DFT results

rhombohedral NiAg (R$\bar{3}$m) was studied in PBE, where its magnetic moment equals 0.14 μB/atom.
orthorhombic YCuNi$_{4}$ (Cmmm) was studied in PBE, where its volume equals 13.8 Å³/atom.
Within PBE, orthorhombic MoCrO$_{4}$ (Cmm2) is found to have a lattice constant a of 6.548 Å, a lattice constant b of 6.745 Å, a lattice constant c of 2.866 Å, a density of 5.560 g/cm³, a mean distance to the nearest neighbour of 1.947 Å and a shortest distance from O to its first shell of neighbours of 1.930 Å.
Within PBE, cubic ordered Ba$_{0.5}$Ca$_{0.5}$ZrO$_{3}$ (Fm$\bar{3}$m) is found to have a volume of 14.7 Å³/atom.
tetragonal NiAg$_{3}$ (P4/mmm) (-1% [110] uniaxial strain) was studied in EAM (force field), where its volume equals 15.9 Å³/atom.
AuAsF4 (Cmmm) was studied in rev-vdW-DF2, where its formation energy equals -1.30 eV/atom.
monoclinic ordered GeS$_{0.5}$Se$_{1.5}$ (C2) (-1% (100) biaxial strain) was studied in HSE06@PBE, where its theoretical band gap equals 2.56 eV.
Within SevenNet-l3i5 (machine-learned potential), Mg6AlSn (P-6m2) (+1.5% biaxial strain in the (11-20) plane) is found to have an energy relative to the unstrained cell of 1.155 meV/atom and a mean in-plane stress, positive in tension of 0.565 GPa.
Within PW91, K2TaNbO6 (R3m) (+3% biaxial strain in the (0001) plane) (remark: doubtful) is found to have a hole mass (harmonic mean over directions) of 1.668 m_e.
Within r2SCAN+rVV10, Sn4Ge2Se3Te3 (P3m1) (remark: doubtful: it includes the strain energy of another functional's geometry) is found to have a formation energy of -0.27 eV/atom.
trigonal ordered CuGa$_{0.5}$Al$_{0.5}$O$_{2}$ (P$\bar{3}$m1) was studied in SevenNet-0 (machine-learned potential), where its lowest optical phonon at the zone centre (negative if imaginary) equals 51.19 cm⁻¹.
Within PBEsol, HfZrCN (P-6m2) (-1% biaxial strain in the (0001) plane) (remark: doubtful: it includes the strain energy of another functional's geometry) is found to have an energy relative to the unstrained cell of -3.768 meV/atom.